Simulation summary

substitutional Zn (Ni site) at the (011) twin boundary of NiSi in the MnP structure, 1.51 solute atoms per nm² | r2SCAN + Landauer transport (remark: this method missed its lab check on pure metals' clean boundaries; may not be converged) | ΔRA relative to the clean boundary -0.1 fΩ m² | RA product 1.74 fΩ m² | average electron reflection coefficient 49.5 % | Landauer–Büttiker conductance per unit area 0.2842 ×10¹⁵ S/m²
Ti solute at the Σ9 (114)[1-10] STGB in bcc W, substituting for W, 1.17 solute atoms per nm² | PBEsol + Landauer transport (remark: the same calculation in r2SCAN missed its lab check on pure metals' clean boundaries; may not be converged) | ΔRA relative to the clean boundary 0 fΩ m² | RA product 1.22 fΩ m² | average electron reflection coefficient 53.8 % | Landauer–Büttiker conductance per unit area 0.4403 ×10¹⁵ S/m²
Ru at the Σ3(111)[1-10] coherent twin boundary in fcc Rh, substituting for Rh, 3.2 solute atoms per nm² | LAK + Landauer transport (remark: the same calculation in r2SCAN missed its lab check on pure metals' clean boundaries; the solute hardly binds there; the solute's site lies off the boundary plane; may not be converged) | ΔRA relative to the clean boundary 0.0306 fΩ m² | RA product 0.0978 fΩ m² | average electron reflection coefficient 17.9 % | Landauer–Büttiker conductance per unit area 1.833 ×10¹⁵ S/m²
silver at a Σ7 (0001) twist boundary in hexagonal close-packed ruthenium, substituting for Ru, 2.26 solute atoms per nm² | r2SCAN + Landauer transport (remark: this method missed its lab check on pure metals' clean boundaries; the solute changed the boundary's structure; may not be converged) | ΔRA relative to the clean boundary 0.050 fΩ m² | RA product 0.677 fΩ m² | average electron reflection coefficient 53.3 % | Landauer–Büttiker conductance per unit area 0.7872 ×10¹⁵ S/m²
Ti_Ru at the Σ5(210)[001] STGB in RuAl (CsCl structure), 2.51 solute atoms per nm² | r2SCAN + Landauer transport (remark: this method missed its lab check on pure metals' clean boundaries; the solute changed the boundary's structure; may not be converged) | ΔRA relative to the clean boundary 0.9 fΩ m² | RA product 2.70 fΩ m² | average electron reflection coefficient 78.3 % | Landauer–Büttiker conductance per unit area 0.2897 ×10¹⁵ S/m²
O at the Σ3 (111)[1-10] symmetric tilt grain boundary (coherent twin) in fcc Ir, substituting for Ir, 3.12 solute atoms per nm² | r2SCAN + Landauer transport (remark: this method missed its lab check on pure metals' clean boundaries; may not be converged) | ΔRA relative to the clean boundary 0.295 fΩ m² | RA product 0.392 fΩ m² | average electron reflection coefficient 42.6 % | Landauer–Büttiker conductance per unit area 1.084 ×10¹⁵ S/m²
tantalum impurity at a Σ13 (320)/[001] symmetric tilt grain boundary in face-centered cubic copper, substituting for Cu, 1.45 solute atoms per nm² | r2SCAN + Landauer transport (remark: this method missed its lab check on pure metals' clean boundaries; may not be converged) | ΔRA relative to the clean boundary 0.296 fΩ m² | RA product 0.414 fΩ m² | average electron reflection coefficient 32.5 % | Landauer–Büttiker conductance per unit area 0.7868 ×10¹⁵ S/m²
Ta substituting for Ni at the Σ3 (111)[1-10] symmetric tilt grain boundary in CsCl-type NiAl, 3.52 solute atoms per nm² | r2SCAN + Landauer transport (remark: this method missed its lab check on pure metals' clean boundaries; the solute changed the boundary's structure; may not be converged) | ΔRA relative to the clean boundary 0.848 fΩ m² | RA product 1.55 fΩ m² | average electron reflection coefficient 62.6 % | Landauer–Büttiker conductance per unit area 0.4044 ×10¹⁵ S/m²
Sc at the Σ17 (530)[001] symmetric tilt grain boundary in bcc Mo, substituting for Mo, 1.15 solute atoms per nm² | r2SCAN + Landauer transport (remark: this method missed its lab check on pure metals' clean boundaries; may not be converged) | ΔRA relative to the clean boundary 0.055 fΩ m² | RA product 0.916 fΩ m² | average electron reflection coefficient 52.3 % | Landauer–Büttiker conductance per unit area 0.5711 ×10¹⁵ S/m²
Co substituting for Ti at the (131) twin boundary in C54 TiSi2, 2.74 solute atoms per nm², with a the shortest axis and c the longest | r2SCAN + Landauer transport (remark: this method missed its lab check on pure metals' clean boundaries; may not be converged) | ΔRA relative to the clean boundary 0.19 fΩ m² | RA product 2.13 fΩ m² | average electron reflection coefficient 57.0 % | Landauer–Büttiker conductance per unit area 0.2679 ×10¹⁵ S/m²
Ti at the Σ3(111)[1-10] coherent twin boundary in fcc Al, substituting for Al, 1.21 solute atoms per nm² | PBEsol + Landauer transport (remark: the same calculation in r2SCAN missed its lab check on pure metals' clean boundaries; the solute hardly binds there; the solute's site lies off the boundary plane; may not be converged) | ΔRA relative to the clean boundary 0.127 fΩ m² | RA product 0.259 fΩ m² | average electron reflection coefficient 27.6 % | Landauer–Büttiker conductance per unit area 1.066 ×10¹⁵ S/m²